LuCu2ScS4 (space group Pmc2_1) was studied in DFT (r2SCAN), where its formation enthalpy equals -1.51 eV/atom. Within r²SCAN+U, Li3CrO4 (space group I-42m) is found to have a largest local moment of 0.79 Bohr magnetons, a spontaneous magnetization of 0.14 T and an energetic preference for ferromagnetism over the lowest-lying alternative ordering of 1 meV per magnetic atom. Within r²SCAN+rVV10, Cu2MgO4 (space group I4_1/a) is found to have a net spin moment of 0.00 μB per atom. Mn4AsBr5 (space group Cm) (element: Mn) was studied in PBEsol+U+V, where its average linear-response Hubbard U equals 5.27 eV, its metal–ligand Hubbard ⟨V⟩ (LR) equals 0.05 eV and its PBEsol+U+V d-orbital weight at the VBM equals 11 %. MnCoRuP (space group P4/nmm) was studied in DFT (r2SCAN), where its net spin moment equals 1.25 μB per atom. V2MoO8 (space group P1) (gap: HSE06) was studied in the Bethe-Salpeter equation (on r²SCAN's bands), where its BSE binding energy of the lowest singlet exciton equals 1.270 eV, its first bright exciton energy above S1 equals 338 meV, its total oscillator strength per unit volume of the lowest-energy bright exciton equals 0.53 per nm³, its f_osc (first bright exciton, optimal polarization) equals 1.6 per nm³ and its E(S1) − E(T1) equals 189.8 meV. Within r²SCAN+rVV10, NaMg2Zn2Sb3 (space group R-3m) is found to have a density of 4.50 g/cm^3, a formation energy ΔEcp relative to the most competing phases of -8 meV/atom and an atomization energy per atom of 2.44 eV/atom. La3SbO3F3 (space group R-3m) was studied in hybrid DFT (HSE06), where its theoretical smallest valence-to-conduction band separation at the same k-point equals 2.48 eV. Within hybrid DFT (HSE06), Na2TiN2 (space group P4_2/mcm) is found to have a net spin moment of 0.00 μB per atom. RbAs4O6F (space group P1) was studied in rev-vdW-DF2, where its density equals 3.84 g/cm^3 and its formation energy ΔEcp relative to the most competing phases equals 49 meV/atom. Fr3AlCl6 (space group R-3c) was studied in a fit to the RPA's screening (on r²SCAN's bands), where its range-separation parameter equals 1.22 Å⁻¹. Within r²SCAN+D4, I5Br2Cl (space group P1) is found to have a volume of 40.7 Å^3/atom. CrRuBr6 (space group P2/m) was studied in r²SCAN+U+rVV10, where its spontaneous magnetization equals 0.00 T and its energetic preference for ferromagnetism over the lowest-lying alternative ordering equals -6 meV per magnetic atom. Bi2Th3O8I2 (space group R-3m) was studied in r²SCAN+rVV10, where its density equals 8.84 g/cm^3, its formation energy ΔEcp relative to the most competing phases equals 61 meV/atom and its atomization energy per atom equals 6.25 eV/atom. Within r²SCAN+rVV10, CuSe2Cl6 (space group P-1) is found to have a formation enthalpy of -0.50 eV/atom. Within r²SCAN+rVV10, Cs3Zr2Cl9 (space group R-3c) is found to have a volume of 29.6 Å^3/atom.